Calculated properties

Compound	Space group	System	Functional	Remark	Result
TlDySe2	R-3m	H_i	r2SCAN+rVV10, against HSE06's band edges	4f levels left out	defect's donor level, below the conduction-band bottom 1.45 eV; defect's acceptor level, above the valence-band top 0.25 eV; defect's deepest level, from the nearer band edge 0.25 eV
lithium niobate-type MgTiO3	-	F_O	r2SCAN, against HSE06's band edges	-	defect's donor level, below the conduction-band bottom 1.02 eV; defect's deepest level, from the nearer band edge 1.02 eV
CdSiN2	Pna21	B_Si	r2SCAN, against HSE06's band edges	-	defect's donor level, below the conduction-band bottom 2.25 eV; dopant acceptor level above the valence-band top 0.84 eV; defect's deepest level, from the nearer band edge 0.84 eV
Sr6O5S	C2/m	Ag_Sr	r2SCAN, against HSE06's band edges	-	defect's donor level, below the conduction-band bottom 3.72 eV; height of Ag's acceptor level above the valence-band top 1.15 eV; defect's deepest level, from the nearer band edge 1.15 eV
SrSiO3	P-1	N_O	r2SCAN, against HSE06's band edges	-	defect's donor level, below the conduction-band bottom 5.38 eV; defect's acceptor level, above the valence-band top 2.80 eV; depth of N's deepest level 2.80 eV
ZrWTeO8	C2	interstitial K	r2SCAN, against HSE06's band edges	-	defect's donor level, below the conduction-band bottom 1.06 eV; defect's acceptor level, above the valence-band top 3.27 eV; defect's deepest level, from the nearer band edge 1.06 eV
CdAlSbTe	Pmn21	interstitial H	r2SCAN+rVV10, against HSE06's band edges	-	defect's donor level, below the conduction-band bottom 0.99 eV; defect's acceptor level, above the valence-band top 0.85 eV; defect's deepest level, from the nearer band edge 0.85 eV; formation energy of interstitial H⁺ at the valence-band top 1.00 eV
Sn3Ta2O8	C2/c	N_O	r2SCAN+rVV10, against HSE06's band edges	-	defect's donor level, below the conduction-band bottom 2.01 eV; defect's acceptor level, above the valence-band top 0.66 eV; depth of N's deepest level 0.66 eV
TeS	P3121	H_i	r2SCAN+rVV10, against HSE06's band edges	-	defect's donor level, below the conduction-band bottom 0.57 eV; defect's acceptor level, above the valence-band top 0.64 eV; defect's deepest level, from the nearer band edge 0.57 eV; formation energy of interstitial H⁺ at the valence-band top 0.80 eV
CuAlTe2	I-42d	Ni_Cu	r2SCAN, against HSE06's band edges	-	defect's donor level, below the conduction-band bottom 1.80 eV; defect's acceptor level, above the valence-band top 1.33 eV; defect's deepest level, from the nearer band edge 0.87 eV; peak energy of the acceptor's emission 1.14 eV; defect's classical barrier to capture 1.76 eV
Ba4Ti4Ge5O22	C2/m	vanadium-for-Ge substitution	r2SCAN, against HSE06's band edges	-	defect's donor level, below the conduction-band bottom 1.03 eV; depth of V's deepest level 1.03 eV
tetragonal BaWO4	-	H_i	r2SCAN, against HSE06's band edges	-	defect's donor level, below the conduction-band bottom 2.19 eV; defect's acceptor level, above the valence-band top 4.13 eV; defect's deepest level, from the nearer band edge 2.19 eV; formation energy of interstitial H⁺ at the valence-band top, from H2 gas -1.95 eV
Sm3AlS6	Cmc21	P_S	r2SCAN, against HSE06's band edges	4f levels left out	defect's donor level, below the conduction-band bottom 2.02 eV; defect's deepest level, from the nearer band edge 1.03 eV; dopant acceptor level above the valence-band top 1.03 eV
Ba3V2O8	R-3m	H_i	r2SCAN, against HSE06's band edges	-	defect's donor level, below the conduction-band bottom 1.30 eV; defect's acceptor level, above the valence-band top 4.49 eV; defect's deepest level, from the nearer band edge 1.30 eV; formation energy of interstitial H⁺ at the valence-band top, from H2 gas -2.27 eV
Cd2ZnGaSbTe3	Pmn21	H_i	r2SCAN+rVV10, against HSE06's band edges	-	defect's donor level, below the conduction-band bottom 0.49 eV; defect's acceptor level, above the valence-band top 0.85 eV; defect's deepest level, from the nearer band edge 0.49 eV; formation energy of interstitial H⁺ at the valence-band top 1.00 eV
Mg3B2N4	I213	Zn_Mg	r2SCAN, against HSE06's band edges	-	defect's donor level, below the conduction-band bottom 3.88 eV; defect's deepest level, from the nearer band edge 0.83 eV